With r²SCAN+rVV10, we obtain for Ti₂ZrMoTe₈ in P2/m (remark: doubtful) a lowest optical phonon at the zone centre (negative if imaginary) of 26.43 cm⁻¹.
Calculations on Li2HgSiSe4 in Pmn21 with PET-OMAD-S (machine-learned potential) yield a lowest optical phonon at the zone centre (negative if imaginary) of 27.80 cm⁻¹.
Calculations on AgCuS in Cmcm with PBEsol+D3 (remark: doubtful: it relaxed to a cell whose proportions differ from the given one's by over 8%) yield a lowest optical phonon at the zone centre (negative if imaginary) of 46.77 cm⁻¹.
With PBEsol, we obtain for CdTlSbS in R3m a lowest optical phonon at the zone centre (negative if imaginary) of 27.25 cm⁻¹.